Calculated properties

Q: What does HSE06 give for Se substituting for Sb in Al4As3Sb in I-42m (1 in 4)?
A: The substitutional energy is -0.1 eV.

Q: What does MACE-MPA-0 (machine-learned potential) give for sulfur substituting for arsenic (SAs) (site 4 of 5) in ordered Ga0.875Al0.125P0.375As0.625 in Cm, #8 (1 in 10)?
A: The substitutional energy is -0.3 eV.

Q: What does SevenNet-0 (machine-learned potential) give for rhodium substituting for copper (RhCu) (next to 8 Cu) in beta1-AlCu3 in Fm-3m, #225 (1 in 24)?
A: The substitutional energy is -0.6 eV.

Q: What does HSE06 give for Ag substituting for Hf (14-fold site) in Hf3AlN in Cmcm (1 in 18) (remark: doubtful: it includes the strain energy of another functional's geometry)?
A: The substitutional energy is 2.9 eV.